Simulation summary

With LDA on r2SCAN+rVV10 geometries, we obtain for a free-standing Hf0.5Zr0.5O2 slab (parent phase: tetragonal P42/nmc, orientation: (112), cation layers: 8) (indexing cell: 3.6 × 3.6 × 5.2 Å, cation order: alternating Hf/Zr planes, HCl coverage: 1 per 37 Å² cell on each face) (remark: not checked against measurements; it may have no barrier to the lower form; only metastable) a surface energy (mean of both faces, relative to the crystal and free HCl at 0 K) of 0.70 J/m² and an energy relative to the bulk monoclinic (P21/c) phase and free HCl at 0 K of 285.4 meV per cation.